Calculated properties

compound; space group; functional; remark; result
Sc4P2Se; R-3m; r²SCAN; -; "average Bader volume of Sc 15.1 Å³; average Bader volume of P 28.4 Å³; average Bader volume of Se 28.5 Å³"
Ba3LaZnWReO12; R3m; HSE; -; "calculated minimum direct band gap 3.65 eV; calculated band gap in the presence of spin-orbit coupling 3.53 eV; calculated lowest direct energy gap with spin–orbit effects 3.59 eV"
NbPtGa2; P4/mmm; r²SCAN; metallic, and in good metals electrons carry most of the heat; "B/G ratio 3.06; longitudinal speed of sound 4.72 km/s; v_t 2.25 km/s; average speed of sound 2.53 km/s; T_Debye 302 K; κ_min 0.82 W/(m K)"
AcNiReO6; P312; r2SCAN+U; -; electron effective mass m* 1.10 m_0